compound; symmetry; functional; result
Hf2Zr2C3N; R-3m; GGA-PBEsol; computed E_gap 0.00 eV
WAsI; P-6m2; rev-vdW-DF2; "ρ 9.956 g/cm3; average nearest-neighbor distance 2.690 angstrom; lattice parameter a 3.389 angstrom; cell length c 12.93 angstrom; mean W-site bond distance (CN = 6) 2.690 angstrom"